Computed values

* Co6Fe5Ge (space group Immm): DFT-r2SCAN ratio of the second-greatest to the greatest of the three principal plasma energies 0.96, share of sunlight that a flat surface absorbs 39 %, transmittance of daylight through a film 200 nm thick 0.00 %, plasmonic quality −ε1/ε2 at 555 nm 0.01, reflectance at 555 nm 54 %, contrast of the reflectance between polarisations at 555 nm 2 points
* V2Ca4O9 (space group P-3c1): DFT-HSE06 computed least direct gap 3.68 eV
* zinc-blende HgSe (space group F-43m): HSE06, intrinsic part, bands filled at 300 K spin Hall conductivity in HSE06 -6 ħ/e S/cm, spin Hall conductivity in HSE06 with the spin along its own flow 0 ħ/e S/cm
* CaAs2O6 (space group P-31m): DFT-r2SCAN bulk modulus 133 GPa
* chromium vanadate-III: Boltzmann equation in the hybrid HSE06 (remark: without scattering by spins) ratio of the best direction's lattice thermal conductivity to the worst's at 300 K by the Boltzmann equation in HSE06 1.12, lattice thermal conductivity in its worst direction at 300 K by the Boltzmann equation in HSE06 26.71 W/(m K), mean lattice thermal conductivity at 300 K by the Boltzmann equation in HSE06 28.34 W/(m K), mean lattice thermal conductivity in HSE06 at 300 K in grains of 50 nm 12.0 W/(m K)
* 1T'-TaTe2 (space group C2/m), (20-1) surface: r2SCAN+D4 surface energy 0.2 J/m2
* InSbSe3 (space group P21/m): r2SCAN+rVV10 Fröhlich coupling α of the electrons 0.65, binding of the electrons' large polaron 13.3 meV, mass of the electrons' large polaron 0.214 mₑ, static permittivity behind the polarons 64.3, mean energy of the longitudinal polar phonons 20 meV
* In2Rh3S2 shandite: anisotropic Eliashberg theory in PBEsol superconducting temperature by anisotropic Eliashberg theory 0.7 K
* Co3Te8 (01-12) surface (space group R-3): r2SCAN+rVV10 surface energy 0.7 J/m2
* chalcopyrite lithium indium diselenide, temperature: 300, mass of: Li, mass: 63.5: Boltzmann equation in r2SCAN, with Li's mass set to 63.5 share of the lattice thermal conductivity that is tunnelling between modes at 300 K by the Boltzmann equation in r2SCAN, with one element's mass changed 2.19 %, share of the heat-carrying phonons' scattering that is by four-phonon collisions at 300 K by the Boltzmann equation in r2SCAN, with one element's mass changed 15.4 %, free path beyond which half of the heat is carried at 300 K by the Boltzmann equation in r2SCAN, with one element's mass changed 71.3 nm, lattice thermal conductivity along a at 300 K by the Boltzmann equation in r2SCAN, with one element's mass changed 4.33 W/(m K), lattice thermal conductivity along b at 300 K by the Boltzmann equation in r2SCAN, with one element's mass changed 4.33 W/(m K), lattice thermal conductivity along c at 300 K by the Boltzmann equation in r2SCAN, with one element's mass changed 5.83 W/(m K)
* SnTi3Ca4Si4O20 (11-2) surface (space group P-1): DFT-r2SCAN ionization energy 6.8 eV
* chromium selenide bromide (space group Pmmn): Boltzmann equation in r2SCAN+rVV10 share of the lattice thermal conductivity that is tunnelling between modes at 300 K by the Boltzmann equation in r2SCAN 0.54 %, mean width of the phonons, as a share of their frequency, in r2SCAN with dispersion forces at 300 K 0.8 %
* SnGa2CaAs4 (space group I-42m): HSEsol formation energy -0.4 eV/atom
* HfTiPd6 (space group P63/mmc): DFT-r2SCAN ratio of the second-greatest to the greatest of the three principal plasma energies 0.73, share of sunlight that a flat surface absorbs 42 %, transmittance of daylight through a film 200 nm thick 0.00 %, plasmonic quality −ε1/ε2 at 555 nm 0.00, reflectance at 555 nm 61 %, contrast of the reflectance between polarisations at 555 nm 3 points
* Sc2SbS (10-11) surface (space group P6_3/mmc): DFT-r2SCAN work function 4.2 eV
* Hf3ZnO (space group Cmcm): r2SCAN, harmonic top of the phonon spectrum by r2SCAN 433 cm⁻¹, lowest phonon among the waves that double the cell (negative if imaginary) by r2SCAN 44 cm⁻¹, ratio of the lowest phonon gap's upper edge to its lower by r2SCAN (1 if there is no gap) 1.039